Calculations on Cs3KSc4Te8 (space group Imm2) with r2SCAN yield a hole effective mass (harmonic mean over directions) of 0.378 m0 and an energy relative to the composition-weighted average of CsScTe2 and KScTe2 in their P63/mmc forms of 6.122 meV per atom. With SevenNet-0 (machine-learned potential), we obtain for Zn2ZrTi2SnO10 (space group Cm) a ΔH_f of -2.41 eV per atom.